Simulation summary

low-density non-crystalline InGaZnO4 (mass density 5.24 g/cm³), Zn atom (bonded to 4 O; 3.08 Å from the defect) at an O vacancy holding one H (charge +1; as H on metal; the missing O was bonded to 2 Ga and 1 Zn; nearest metals Ga at 1.8 Å, Ga at 1.9 Å, Zn at 2.6 Å, Zn at 3.0 Å and Zn at 3.2 Å) | HSE06 on r²SCAN geometries (remark: such values missed their lab check; a learned potential made the glass) | C_Q(⁶⁷Zn): 28.1 MHz